Computed values

PBEsol gives Cu substituting for V in scheelite-type LuVO4 (I41/a) (1 in 4) a net spin magnetic moment per cell of 2 μB and a maximum atom-resolved spin moment of 0.519 μB.

r2SCAN gives a substitutional Bi impurity at the Ca site in orthorhombic calcium titanium trioxide (#62) (12.5% Bi substitution) (remark: doubtful: the moment doesn't fit the electron count, so bands are partly filled on this k-mesh) a net spin magnetic moment per cell of 0.569 μB and a maximum atom-resolved spin moment of 0.070 μB.